DFT-LDA predicts that BiSbTe3 (Cm, monoclinic) (remark: doubtful: it includes the strain energy of another functional's geometry) has an energy relative to the C2/m ordering with 56% unlike pairs of 1.205 meV/atom.

rSCAN gives BaSrCuO3 (C2/m, monoclinic) (C2/m configuration, 44% heteroatomic pairs) (remark: doubtful: it includes the strain energy of another functional's geometry) an energy relative to the C2/m ordering with 56% unlike pairs of -1.530 meV/atom.

revPBE predicts that BiSbSeTe2 (C2/m, monoclinic) (C2/m configuration, 67% heteroatomic pairs) (remark: doubtful: it includes the strain energy of another functional's geometry) has an energy relative to the C2/m ordering with 56% unlike pairs of 0.233 meV/atom.

r2SCAN+rVV10 gives Sn3S2Se4 (Cm, monoclinic) (remark: doubtful: it includes the strain energy of another functional's geometry) an energy relative to the C2/m ordering with 56% unlike pairs of 3.016 meV/atom.